Calculated properties

With DFT (PBEsol), we obtain for AlBP<sub>2</sub> (Pmn2<sub>1</sub>, orthorhombic) (+2.25% uniaxial strain along [100], other dimensions held) an energy relative to the unstrained structure of 5.038 meV per atom and a uniaxial stress (+ tensile, − compressive) of 4.580 GPa.
With DFT (r2SCAN), we obtain for La<sub>4</sub>Ti<sub>3</sub>O<sub>12</sub> (R-3, rhombohedral) (+1.5% biaxial strain in the (0001) plane) an energy relative to the unstrained structure of 5.893 meV per atom and a ⟨σ<sub>∥</sub>⟩ (tension positive) of 5.034 GPa.